First-principles data

We ran r²SCAN on Al1 Li1 O4 Si1 [P6222] and found that its density ρ is 2.34 g cm⁻³, its E_compound − E_competing phases is 37 meV atom⁻¹ and its cohesive energy Ec is 6.03 eV per atom. Measurements on Al1 Li1 O4 Si1 (eucryptite) find a density of 2.6 g/cm³. When P2 Rh2 Y1 [I4/mmm] is calculated with r²SCAN, the density ρ is 7.67 g cm⁻³, the E_compound − E_competing phases is 69 meV atom⁻¹, the cohesive energy Ec is 5.54 eV per atom and the density of states at the Fermi energy is 0.43 per eV per atom. When Li1 Mn1 O3 [Cc] is calculated with r²SCAN, the density ρ is 4.23 g cm⁻³, the E_compound − E_competing phases is 239 meV atom⁻¹ and the cohesive energy Ec is 4.40 eV per atom. We ran r²SCAN+rVV10 on Hg3 K1 Se4 Tl1 [C2/m] and found that its density ρ is 7.47 g cm⁻³ and its cohesive energy Ec is 2.31 eV per atom. When Cl6 Mn1 Re1 [C2] is calculated with r²SCAN+U, the density ρ is 3.63 g cm⁻³ and the E_compound − E_competing phases is -34 meV atom⁻¹. When Cl4 F1 Sb1 [I-4] is calculated with r²SCAN+D4, the density ρ is 2.88 g cm⁻³ and the E_compound − E_competing phases is -1 meV atom⁻¹. When Ba2PdO3 [Immm] is calculated with r²SCAN, the density ρ is 6.78 g cm⁻³, the E_compound − E_competing phases is -72 meV atom⁻¹ and the cohesive energy Ec is 4.98 eV per atom. When Re1 Ti4 [I4/m] is calculated with PBE, the density ρ is 7.57 g cm⁻³, the cohesive energy Ec is 5.98 eV per atom and the density of states at the Fermi energy is 1.41 per eV per atom. When As1 C1 Ta2 V1 [Cmcm] is calculated with r²SCAN, the density ρ is 11.99 g cm⁻³, the E_compound − E_competing phases is 74 meV atom⁻¹, the cohesive energy Ec is 6.82 eV per atom and the density of states at the Fermi energy is 0.53 per eV per atom. When Li2BaSn [Pmmn] is calculated with r²SCAN, the density ρ is 3.94 g cm⁻³, the E_compound − E_competing phases is -29 meV atom⁻¹, the cohesive energy Ec is 2.68 eV per atom and the density of states at the Fermi energy is 0.07 per eV per atom. We ran r²SCAN+U on cesium scandium double molybdate (CsScMo2O8) [P-3m1] and found that its density ρ is 3.47 g cm⁻³ and its E_compound − E_competing phases is -26 meV atom⁻¹. We ran r²SCAN+rVV10 on Ac1 Br7 Sn2 [P21/m] and found that its density ρ is 5.39 g cm⁻³, its E_compound − E_competing phases is 11 meV atom⁻¹ and its cohesive energy Ec is 3.56 eV per atom.